First-principles data

Within PBEsol, NbAu [P4/mmm] (+1% equibiaxial strain in (001)) is found to have a DOS near E_F (about ±0.2 eV) of 0.831 states/eV per atom, a Fermi velocity averaged over the Fermi surface of 5.349 10⁵ m/s, an energy difference ΔE with respect to the unstrained lattice of 1.392 meV/atom and an average of the two in-plane principal stresses (tension taken as positive) of 1.289 GPa.
Within r2SCAN, Cr7Ru [I4/mmm] (remark: doubtful) is found to have a DOS near E_F (about ±0.2 eV) of 0.547 states/eV per atom, a degree of spin polarisation around E_F of 75.91 % and a largest local magnetic moment (spin contribution) of 2.880 μB.